First-principles data

compound  symmetry  case  method  calculated max. energy gap near E_F [eV]  calculated occupied-unoccupied gap [eV]
Ga3Al2PAs4  Cm  point defect O_i^0, 30-atom simulation cell  r2SCAN  1.468  1.468